Computed values

| Crystal | Case | Functional | Remark | Relaxation volume [Å³] | dE_f/dε for biaxial strain in the (111) plane, tension positive [meV/%] | Strain derivative of the defect formation energy under uniaxial tension along [100] [meV/%] |
|---|---|---|---|---|---|---|
| Ni | substitutional Ru dopant | PBEsol | the same calculation in RPBE missed its lab check | 3.9 | -79 | -15 |